Simulation summary

When the reaction of HF with SiH(GeH3)(SiH3)2 in water to give SiF(GeH3)(SiH3)2 and H2 (1 molar in pure water, molecules treated as undissociated, explicit solvent omitted) is calculated with LC-ωPBE-D3(BJ)/SMD//B3LYP-D4 (remark: checked against only a few measurements; the continuum hydrates HF too weakly), the reaction free energy at 25 °C is -61.5 kJ mol⁻¹.
We ran ωB97M-V/C-PCM//B3LYP-D4 on the aqueous reaction H3PO4 + Si(OH)3(OHfF3) → P(O)(OH)2(OHfF3) + Si(OH)4 (undissociated molecules at 1 mol/L in pure water, no explicit solvent) (remark: checked against only a few measurements) and found that its reaction free energy at 25 °C is 8.6 kJ mol⁻¹.
We ran DLPNO-CCSD(T)/CBS//B3LYP-D4 plus ωB97M-V/SMD solvation on the aqueous reaction H2O2 + [Si(OH)3(OAl(OH)3)]⁻ → [Al(OH)3(OOH)]⁻ + Si(OH)4 (1 molar in pure water, molecules treated as undissociated, explicit solvent omitted) (remark: checked against only a few measurements) and found that its reaction free energy at 25 °C is 28.8 kJ mol⁻¹.
When the reaction of HCl with GeH2(SiH3)2 in water to give GeH2Cl(SiH3) and SiH4 (1 molar in pure water, molecules treated as undissociated, explicit solvent omitted) is calculated with PBE0-D3(BJ)/SMD//B3LYP-D4 (remark: checked against only a few measurements), the reaction free energy at 25 °C is -46.0 kJ mol⁻¹.
When the reaction of CH3C(O)OOH with Si(GeH3)(OSiH3)3 in water to give CH3COOH and Si(OGeH3)(OSiH3)3 (1 molar in pure water, molecules treated as undissociated, explicit solvent omitted) is calculated with r²SCAN-D4/SMD//B3LYP-D4 (remark: checked against only a few measurements), the reaction free energy at 25 °C is -460.5 kJ mol⁻¹.
We ran r²SCAN-D4/SMD//B3LYP-D4 on the reaction of H2O with Ge(OH)2(SiH3)2 in water to give Ge(OH)3(SiH3) and SiH4 (1 molar in pure water, molecules treated as undissociated, explicit solvent omitted) (remark: checked against only a few measurements) and found that its reaction free energy at 25 °C is -40.2 kJ mol⁻¹.
When the reaction H2O + Sn(OH)3(OIn(OH)2(H2O)) → In(OH)3(H2O) + Sn(OH)4 in aqueous solution (1 molar in pure water, molecules treated as undissociated, explicit solvent omitted) is calculated with LC-ωPBE-D3(BJ)/SMD//B3LYP-D4 (remark: checked against only a few measurements), the reaction free energy at 25 °C is -0.6 kJ mol⁻¹.
We ran LC-ωPBE-D3(BJ)/SMD//B3LYP-D4 on the aqueous reaction H2O + H8O12Si4 (SMILES O[Si]1(O)O[Si](O)(O)O[Si](O)(O)O[Si](O)(O)O1) → Si(OH)3(OSi(OH)2(OSi(OH)2(OSi(OH)3))) (undissociated molecules at 1 mol/L in pure water, no explicit solvent) (remark: checked against only a few measurements) and found that its reaction free energy at 25 °C is 20.3 kJ mol⁻¹.
We ran PBE0-D3(BJ)/SMD//B3LYP-D4 on the aqueous reaction CH3C(O)OOH + H15FOSi10 (SMILES O[Si]1(F)[SiH]2[SiH2][SiH]3[SiH2][SiH]([SiH2]2)[SiH2][SiH]1[SiH2]3) → CH3COOH + H15FO2Si10 (SMILES O[Si]1(F)O[SiH]2[SiH2][SiH]3[SiH2][SiH]([SiH2]2)[SiH2][SiH]1[SiH2]3) (1 molar in pure water, molecules treated as undissociated, explicit solvent omitted) (remark: checked against only a few measurements) and found that its reaction free energy at 25 °C is -492.8 kJ mol⁻¹.
When the reaction of H2O with Si(OH)3(OSiH3) in water to give SiH3(OH) and Si(OH)4 (1 molar in pure water, molecules treated as undissociated, explicit solvent omitted) is calculated with ωB97M-V/C-PCM//B3LYP-D4 (remark: checked against only a few measurements), the reaction free energy at 25 °C is 5.4 kJ mol⁻¹.
When the aqueous reaction H2O2 + SiBr(SiH3)3 → HBr + Si(OOH)(SiH3)3 (undissociated molecules at 1 mol/L in pure water, no explicit solvent) is calculated with r²SCAN-D4/SMD//B3LYP-D4 (remark: checked against only a few measurements), the reaction free energy at 25 °C is 36.3 kJ mol⁻¹.
When the reaction of S(O)2(OH)(OOH) with Si(OH)2(SiH3)2 in water to give H2SO4 and Si(OH)2(SiH3)(OSiH3) (1 molar in pure water, molecules treated as undissociated, explicit solvent omitted) is calculated with PBE0-D3(BJ)/SMD//B3LYP-D4 (remark: checked against only a few measurements), the reaction free energy at 25 °C is -541.2 kJ mol⁻¹.
When the reaction of CH3C(O)OOH with SiH(OH)(SiH3)2 in water to give CH3COOH and SiH(OH)(SiH3)(OSiH3) (1 molar in pure water, molecules treated as undissociated, explicit solvent omitted) is calculated with ωB97M-V/C-PCM//B3LYP-D4 (remark: checked against only a few measurements), the reaction free energy at 25 °C is -530.8 kJ mol⁻¹.
When the aqueous conversion of H3PO4 and SiCl(SiH3)3 into HCl and Si(SiH3)3(OP(O)(OH)2) (1 molar in pure water, molecules treated as undissociated, explicit solvent omitted) is calculated with DLPNO-CCSD(T)/CBS//B3LYP-D4 plus ωB97M-V/SMD solvation (remark: checked against only a few measurements), the reaction free energy at 25 °C is 22.7 kJ mol⁻¹.
When the reaction of H2O with SiH2Cl(SiH3) in water to give HCl and SiH2(OH)(SiH3) (1 molar in pure water, molecules treated as undissociated, explicit solvent omitted) is calculated with ωB97M-V/C-PCM//B3LYP-D4 (remark: checked against only a few measurements), the reaction free energy at 25 °C is 4.5 kJ mol⁻¹.
When the reaction HCl + Ti(OH)3(NHTi(OH)3) → Ti(OH)3(NH2) + TiCl(OH)3 in aqueous solution (1 molar in pure water, molecules treated as undissociated, explicit solvent omitted) is calculated with LC-ωPBE-D3(BJ)/SMD//B3LYP-D4 (remark: checked against only a few measurements), the reaction free energy at 25 °C is -106.7 kJ mol⁻¹.